Mg4Ag3In in P4/mmm, tetragonal; r2SCAN; volume per atom 19.0 Å^3/atom
SrCaO2 in P4/mmm, on the lattice of CaCdO2; r2SCAN (remark: without LO-TO splitting); maximum zone-center phonon frequency (no LO-TO splitting) 473 1/cm